Calculated properties

gaseous PtF(acac)⁺ (doublet, cation of: (acetylacetonato)fluoroplatinum) was studied in ωB97X-D3(BJ), where its zero-point energy equals 3.159 eV. gaseous Se(NH2)(NHtBu)⁻ (doublet, anion of: amido(tert-butylamido)selenium) was studied in ωB97X-D3(BJ) (remark: the ion is at best metastable), where its zero-point energy equals 4.398 eV. Within ωB97X-D3(BJ), gaseous Co(CO)(NO)(PMe3) (name: carbonyl(nitrosyl)(trimethylphosphine)cobalt) is found to have a zero-point energy of 3.547 eV. gaseous Nb(O)H(OiPr)2⁻ (doublet, anion of: hydridodiisopropoxooxoniobium) was studied in ωB97X-D3(BJ), where its zero-point energy equals 5.552 eV. Within ωB97X-D3(BJ), gaseous CoCp(CO)(NMe3)⁻ (doublet, in loosely held pieces, anion of: carbonyl(cyclopentadienyl)(trimethylamine)cobalt) is found to have a zero-point energy of 5.766 eV. Within ωB97X-D3(BJ), gaseous CrO2(NEtMe)2⁺ (doublet, cation of: bis(ethylmethylamido)dioxochromium) is found to have a zero-point energy of 6.234 eV. gaseous CoCl2(thf)⁻ (triplet, in loosely held pieces, anion of: dichloro(tetrahydrofuran)cobalt) was studied in ωB97X-D3(BJ), where its zero-point energy equals 3.286 eV. Within ωB97X-D3(BJ), gaseous YCp2(SiH3)⁺ (doublet, rearranged, cation of: bis(cyclopentadienyl)(silyl)yttrium) is found to have a zero-point energy of 5.270 eV.